DFT results

ErKSe₂ [R-3m]
functional: DFT-PBE
crystal density: 5.22 g/cm³
energy relative to competing phases: -165 meV/atom

PtHf₆As₂ [P-62m]
functional: DFT-r2SCAN
crystal density: 13.43 g/cm³
energy relative to competing phases: 32 meV/atom
E_coh: 6.36 eV atom⁻¹
DOS at the Fermi level: 0.53 per eV per atom

Co₄Mn₄Cs₃As₇ [P4/mmm]
functional: DFT-r2SCAN
crystal density: 5.60 g/cm³
E_coh: 3.43 eV atom⁻¹
DOS at the Fermi level: 0.25 per eV per atom

TlBS₂ [Cc]
functional: DFT-PBE
crystal density: 4.94 g/cm³
energy relative to competing phases: 14 meV/atom
E_coh: 4.05 eV atom⁻¹

CsVSe2 [P-1]
functional: r2SCAN+rVV10
crystal density: 4.30 g/cm³
energy relative to competing phases: 52 meV/atom
E_coh: 3.97 eV atom⁻¹

FeCuKSe₂ [I-4m2]
functional: DFT-r2SCAN
crystal density: 4.71 g/cm³
energy relative to competing phases: 55 meV/atom
E_coh: 3.58 eV atom⁻¹

AgMnLi₃As₂ [I2₁2₁2₁]
functional: DFT-r2SCAN
crystal density: 4.78 g/cm³
energy relative to competing phases: 67 meV/atom
E_coh: 2.92 eV atom⁻¹

LiGeSbO₅ [P-1]
functional: DFT-r2SCAN
crystal density: 5.00 g/cm³
E_coh: 4.61 eV atom⁻¹

CoTa₅Ge₂ [I4/mcm]
functional: DFT-PBE
crystal density: 14.11 g/cm³
energy relative to competing phases: -12 meV/atom
E_coh: 6.98 eV atom⁻¹
DOS at the Fermi level: 0.64 per eV per atom

OsUNaO₆ [Cm]
functional: DFT-r2SCAN
crystal density: 7.41 g/cm³
energy relative to competing phases: 58 meV/atom
E_coh: 5.74 eV atom⁻¹

SnBr₂ [P6₃/m]
functional: r2SCAN+rVV10
crystal density: 4.85 g/cm³
energy relative to competing phases: -208 meV/atom
E_coh: 2.97 eV atom⁻¹
experiment: SnBr2 (Pnma): density = 4.923 g/cm³, cohesive energy = 2.71 eV per atom (heats of formation)

MnO₂ [P-3m1]
functional: DFT-PBE
crystal density: 5.11 g/cm³
energy relative to competing phases: 68 meV/atom
E_coh: 4.99 eV atom⁻¹
experiment: MnO2 (phase not stated): cohesive energy = 1299.1 kJ/mol (298.15 K, atomisation enthalpy at 298 K); MnO2 (pyrolusite (beta, rutile type), P42/mnm): density = 5 g/cm³ (approximate value)

Re5Os2B4 [R3m]
functional: DFT-r2SCAN
crystal density: 17.64 g/cm³
energy relative to competing phases: 65 meV/atom
E_coh: 7.39 eV atom⁻¹
DOS at the Fermi level: 0.41 per eV per atom

NiCaSi [P4/nmm]
functional: DFT-r2SCAN
crystal density: 3.82 g/cm³
energy relative to competing phases: 15 meV/atom
E_coh: 4.38 eV atom⁻¹
DOS at the Fermi level: 0.64 per eV per atom

Ni₃Re₃B₂P [P-62m]
functional: DFT-r2SCAN
crystal density: 13.74 g/cm³
energy relative to competing phases: 84 meV/atom
E_coh: 6.10 eV atom⁻¹
DOS at the Fermi level: 0.23 per eV per atom

FeCuRb₂F₆ [Fm-3m]
functional: DFT-r2SCAN
crystal density: 4.67 g/cm³
energy relative to competing phases: 47 meV/atom
E_coh: 4.09 eV atom⁻¹